First-principles data

Calculations on Cs2Sr2PBi (P4mm) with RS-DDH yield a theoretical bandgap of 1.80 eV.

Calculations on Tl2ZrF6 (P-3m1) (+3% biaxial strain in the (0001) plane) with LDA yield a theoretical bandgap of 4.79 eV.